Simulation summary

At the Boltzmann equation in PBEsol level, orthorhombic SrUO4 (space group Cmmm) (temperature: 300) shows an average phonon thermal conductivity at 300 K from Boltzmann transport with the PBEsol functional of 7.58 W/mK, a smallest principal value of the PBEsol BTE lattice thermal conductivity tensor at 300 K of 4.29 W/mK, a PBEsol-BTE phonon thermal conductivity anisotropy factor (maximum/minimum) at T = 300 K of 2.93, an average phonon linewidth-to-frequency ratio at 300 K from the Boltzmann transport equation with PBEsol of 3.0 % and an interband tunnelling share of κ_lat at 300 K (Boltzmann equation, PBEsol functional) of 3 %.
According to Boltzmann equation in PBEsol, KGaSnO4 (space group C2/m) (temperature: 300) has an average phonon thermal conductivity at 300 K from Boltzmann transport with the PBEsol functional of 4.82 W/mK, a smallest principal value of the PBEsol BTE lattice thermal conductivity tensor at 300 K of 1.84 W/mK, a PBEsol-BTE phonon thermal conductivity anisotropy factor (maximum/minimum) at T = 300 K of 3.45, an average phonon linewidth-to-frequency ratio at 300 K from the Boltzmann transport equation with PBEsol of 2.6 % and an interband tunnelling share of κ_lat at 300 K (Boltzmann equation, PBEsol functional) of 8 %.
At the Boltzmann equation in PBEsol level, CaCl2-type PtO2 shows an average phonon thermal conductivity at 300 K from Boltzmann transport with the PBEsol functional of 135.98 W/mK.
According to Boltzmann equation in PBEsol, beta-BiTaO4 (temperature: 300) has an average phonon thermal conductivity at 300 K from Boltzmann transport with the PBEsol functional of 2.20 W/mK, a smallest principal value of the PBEsol BTE lattice thermal conductivity tensor at 300 K of 1.81 W/mK, a PBEsol-BTE phonon thermal conductivity anisotropy factor (maximum/minimum) at T = 300 K of 1.44, an average phonon linewidth-to-frequency ratio at 300 K from the Boltzmann transport equation with PBEsol of 4.2 % and an interband tunnelling share of κ_lat at 300 K (Boltzmann equation, PBEsol functional) of 30 %.
At the Boltzmann equation in PBEsol level, Li4ZnWN4 (space group Pmmn) (temperature: 300) shows an average phonon thermal conductivity at 300 K from Boltzmann transport with the PBEsol functional of 9.48 W/mK, a smallest principal value of the PBEsol BTE lattice thermal conductivity tensor at 300 K of 6.90 W/mK, a PBEsol-BTE phonon thermal conductivity anisotropy factor (maximum/minimum) at T = 300 K of 1.62, an average phonon linewidth-to-frequency ratio at 300 K from the Boltzmann transport equation with PBEsol of 1.8 % and an interband tunnelling share of κ_lat at 300 K (Boltzmann equation, PBEsol functional) of 4 %.
According to Boltzmann equation in PBEsol, tetragonal Ga2B4P5O20(PO4) (space group P-4) (temperature: 300) has an average phonon thermal conductivity at 300 K from Boltzmann transport with the PBEsol functional of 7.28 W/mK, a smallest principal value of the PBEsol BTE lattice thermal conductivity tensor at 300 K of 2.93 W/mK, a PBEsol-BTE phonon thermal conductivity anisotropy factor (maximum/minimum) at T = 300 K of 3.22, an average phonon linewidth-to-frequency ratio at 300 K from the Boltzmann transport equation with PBEsol of 1.4 % and an interband tunnelling share of κ_lat at 300 K (Boltzmann equation, PBEsol functional) of 8 %.
According to Boltzmann equation in PBEsol, tetragonal Th2O3Se (space group P4/nmm) (temperature: 300) has an average phonon thermal conductivity at 300 K from Boltzmann transport with the PBEsol functional of 8.44 W/mK.
At the Boltzmann equation in PBEsol level, NaSbTeO6 (space group P312) (temperature: 300) shows an average phonon thermal conductivity at 300 K from Boltzmann transport with the PBEsol functional of 9.42 W/mK.
At the Boltzmann equation in PBEsol level, tetragonal LiCu2VSe4 (space group P-42m) shows an average phonon thermal conductivity at 300 K from Boltzmann transport with the PBEsol functional of 5.68 W/mK.
At the Boltzmann equation in PBEsol level, Sm2OSeF2 (space group P63/m) (temperature: 300) shows an average phonon thermal conductivity at 300 K from Boltzmann transport with the PBEsol functional of 3.32 W/mK, a smallest principal value of the PBEsol BTE lattice thermal conductivity tensor at 300 K of 1.99 W/mK, a PBEsol-BTE phonon thermal conductivity anisotropy factor (maximum/minimum) at T = 300 K of 3.01, an average phonon linewidth-to-frequency ratio at 300 K from the Boltzmann transport equation with PBEsol of 1.7 % and an interband tunnelling share of κ_lat at 300 K (Boltzmann equation, PBEsol functional) of 10 %.
According to Boltzmann equation in PBEsol, GaF3 (space group R-3c) (temperature: 300) has an average phonon thermal conductivity at 300 K from Boltzmann transport with the PBEsol functional of 9.19 W/mK.